Computed values

CoSe₄Zn₃ (#26)
functional: r2SCAN
largest atomic moment: 2.32 μB
magnetisation: 0.00 T
lead of parallel spins over the best other order: -98 meV per magnetic atom

Ga₂Ge₄Mo₃ (#43)
functional: r²SCAN+rVV10
density: 8.85 g/cm³
cohesive energy: 4.61 eV/atom
states at Fermi level: 0.538 per eV per atom

ScNi4Si (Cmmm), anion: Si
functional: r2SCAN
energy of hydrolysis to SiH4: -1.65 eV per H₂O

O₃PoSr (#33)
functional: r2SCAN
shear modulus: 26 GPa
Young's modulus: 67 GPa

antiperovskite AlCLa₃, compare: mixture
functional: LDA against the same mixture
energy in LDA above the mixture of its competing phases: 90 meV per atom

GaKO₄Ti (#82)
functional: r2SCAN
shear modulus: 12 GPa
Young's modulus: 34 GPa

CuZnSc2GaO6 (P2/m)
functional: r2SCAN
density: 4.90 g/cm³
energy above competing phases: 23 meV/atom
cohesive energy: 5.62 eV/atom

In₄Nb (#229), (110)-oriented surface
functional: r2SCAN
remark: on (110), O next to Nb, H to In
barrier to splitting adsorbed H2O in r2SCAN: 0.71 eV
transition-state energy for splitting H2O in r2SCAN: -0.08 eV
energy of H2O's fragments side by side in r2SCAN: -0.96 eV

NbSb₄TiZn₂Zr₈ (#121)
functional: r²SCAN+rVV10
net moment: 0.0 μB per atom

Al₄Ge₂NiSc₂ (#139), (001)-oriented surface, ISPIN = 1
functional: r2SCAN
surface energy: 1.1 J/m²

Au₇Zn (#139)
functional: r2SCAN
bulk modulus: 150 GPa

GeB3O6 (P21/c)
functional: r2SCAN
volume: 14 Å³ per atom

AgHg₂Pt₂ (#166)
functional: PBEsol
density: 16.92 g/cm³
states at Fermi level: 0.49 per eV per atom

Bi₁₁GdGe₁₂Te₃₆ (#5)
functional: r²SCAN+rVV10
remark: the magnetic order is undecided
net moment: 0.1 μB per atom

Br₄S₇W₃ (#11)
functional: HSE06+D3
computed least direct gap: 2.56 eV
computed band gap with spin-orbit coupling: 2.40 eV
density: 5.32 g/cm³
energy above competing phases: 66 meV/atom

Co2O3 (C2/m)
functional: r²SCAN+U
net moment: 0.0 μB per atom

InN₂Ta (#33)
functional: HSE06
computed band gap: 2.8 eV

Dy₁₅O₂₄Sb (#146)
functional: HSE06
remark: 4f levels left out
computed least direct gap: 4.02 eV
computed band gap with spin-orbit coupling: 3.93 eV

Cd₂Cs₂O₃ (#14)
functional: r2SCAN
volume: 21 Å³ per atom

Cu₃Ir (#193)
functional: r2SCAN
bulk modulus: 199 GPa

La5In3O (I4/mcm)
functional: r2SCAN
density: 6.31 g/cm³
energy above competing phases: 12 meV/atom
cohesive energy: 4.47 eV/atom
states at Fermi level: 0.50 per eV per atom

K8Gd8O13N3H3 (R-3m)
functional: r2SCAN
remark: the magnetic order is undecided
net moment: 0.2 μB per atom

CsHf2Zr2N5 (R-3m)
functional: r²SCAN+rVV10
bulk modulus: 173 GPa

Cs₂MgS₄Si (#70)
functional: HSE06
computed least direct gap: 4.36 eV
density: 2.83 g/cm³
energy above competing phases: -19 meV/atom